{"formula": "amorphous ZrO2", "case": "reaction Zr-O + H2 → Zr-H + H-O of one molecule with one Zr-O bond, at one 2.16 Å bond picked for a low product, with the attacked Zr bonded to 6 O, and the leaving O to 3 Zr at angles of 101° and 102° to the bond", "xc": "PBE0-D3(BJ) on r2SCAN+rVV10 geometries", "remark": "the same calculation in r2SCAN+rVV10 missed its lab check on reaction energies; a learned potential made the glass; other bonds change too; the search is unsure in glasses with a metal; the attacked bond doesn't fully break; includes a lasting rearrangement of the glass", "reaction energy relative to the gas-phase molecule and the pristine glass (negative = exothermic) [eV]": 0.18}
{"formula": "LaF3(0001)", "case": "ligand transfer F* + TiCl4 → Cl* + TiFCl3, which hands Cl to a top La atom (originally bonded to 9 F), 1.33 nm² cell", "xc": "ωB97M-V//r2SCAN+rVV10", "remark": "not checked against measurements; other bonds change too", "reaction energy from the separated reactants to the separated products [eV]": -0.46, "E(adsorbed products) − E(separated reactants) [eV]": -1.75, "ΔE_des of the gaseous product [eV]": 1.29}
{"formula": "elementary step TaH(CH₃)₃Cl* + * → Ta(CH₃)₃Cl* + H* on Al₃Ta(110) with Al termination", "xc": "rev-vdW-DF2", "remark": "this method puts whole depositions too far uphill", "reaction energy for separately adsorbed reactants and products [eV]": 0.20}
{"formula": "hydrogenated amorphous SiCN with 39 atomic percent hydrogen (simulated as Si₃₆N₂₂C₂₈H₅₄)", "case": "reaction Si-C + H2S → Si-SH + H-C of one molecule with one Si-C bond, at one 1.84 Å bond picked as typical, with the attacked Si bonded to 2 N and 2 C, and the leaving C to 2 H and 2 Si at angles of 106°, 113° and 114° to the bond", "xc": "r2SCAN+rVV10", "remark": "this method missed its lab check on reaction energies; the glass is a bond-switching model", "reaction energy relative to the gas-phase molecule and the pristine glass (negative = exothermic) [eV]": 0.72}